First-principles data

1. MgHgCd2Te4 (I-4): LDA bulk modulus K 46 GPa